Within r2SCAN meta-GGA, MgTe in F-43m is found to have a density ρ of 3.73 g/cm^3, an E_compound − E_competing phases of -525 meV atom⁻¹ and a cohesive energy per atom of 3.05 eV atom⁻¹. Experiment gives MgTe (hexagonal, P63mc) a density of 3.86 g/cm³. Experiment gives MgTe (phase not stated) a cohesive energy of 132 kcal/mol, or 2.86 eV per atom (four-coordinate structure).
tetragonal ScHfN2 in No. 129 was studied in r2SCAN meta-GGA, where its formation enthalpy equals -2.1 eV atom⁻¹.
Within r2SCAN meta-GGA, trigonal Mg2Mo2C in No. 164 is found to have a formation enthalpy of 0.0 eV atom⁻¹.
β-GeSe2 in P21/c was studied in r2SCAN+D4, where its K_0 equals 13 GPa.
Within r2SCAN meta-GGA, tetragonal Ta3Pd4 in No. 123 is found to have a density ρ of 14.25 g/cm^3, an E_compound − E_competing phases of 14 meV atom⁻¹, a cohesive energy per atom of 6.15 eV atom⁻¹ and a density of states at the Fermi level of 0.49 per eV per atom.
the (011) monoclinic Ag2HgGeS4 surface in No. 7 was studied in r2SCAN meta-GGA, where its E_surf equals 0.2 J m⁻².
Within r2SCAN meta-GGA, the (10-1) monoclinic Na2Zr7N10 surface in No. 11 is found to have an E_surf of 1.1 J m⁻².
Within r2SCAN+rVV10, Ba3GaSe5 in P-1 is found to have a net spin moment of 0.0 μ_B/atom.